Computed values

With r2SCAN, we obtain for Sm2Cu2In [P4/mbm] a hyperbolic spectral bandwidth Δ(ħω) of 0.00 eV and a mean ε2 over 800–2500 nm (interband only, no Drude term) of 34.
Calculations on RhCu5Al6 [Cmmm] with r2SCAN yield a hyperbolic spectral bandwidth Δ(ħω) of 0.00 eV and a mean ε2 over 800–2500 nm (interband only, no Drude term) of 40.